formula	system	functional	remark	result
amorphous SiO<sub>2</sub> with 4.1 OH/nm²	band of the Si-Cl stretch of Cl bonded to Si (mixed with the skeletal bend at Si bonded to two C, Cl and O; one mode per cell) at the reacting site after the step O-H* + SiMe3Cl → O-SiMe2Cl* + CH4, cell area 1.5 nm²	r2SCAN+rVV10	such values missed their lab check in r2SCAN+rVV10; one small patch, and a learned potential made the glass; the product may have lower forms; less sure, as it couples to atoms that were held	harmonic vibrational wavenumber ν̃ 466 cm-1; ν̃_harm with H replaced by ²H 452 cm-1
Si(001)-2×1 surface without adsorbates	band of the Si-H stretch of SiH bonded to three Si (one mode per cell) at the reacting site after the step SiH3CH3(g) → SiH2CH3* + H* (at the two atoms of one dimer (bare Si and bare Si)), cell area 2.4 nm²	PBEsol	the product may have lower forms	harmonic vibrational wavenumber ν̃ 2083 cm-1